[r2SCAN+rVV10 on rescaled rev-vdW-DF2 geometries] H out-diffusion at the Cu(111) surface, 8 H adatoms per cell (15.8 nm⁻²), the most weakly bound one resurfacing from its preferred site at most 2.15 Å deep to its preferred surface site while the rest remain adsorbed (remark: not checked against measurements; metastable, as a structure with another adatom moved lies lower): overall energy barrier without zero-point correction = 0.12 eV